Task: estimate the ωB97X-D3(BJ) result for the reaction PtCl2(CO)2(g) + Si2Cl6(g) → Pt(SiCl3)Cl(CO)2(g) + SiCl4(g).
Answer: length of the new platinum–silicon bond in the first reaction product 2.31 Å, MBO of the newly formed Pt–Si bond in product 1 0.91, Hirshfeld partial charge on the Pt atom of the first product 0.21 e, d(Si–Cl) of the new bond in the second product 2.02 Å, Mayer's bond order for the new silicon-chlorine bond in the second-listed product 1.25 and Hirshfeld atomic charge of Si in the second reaction product 0.34 e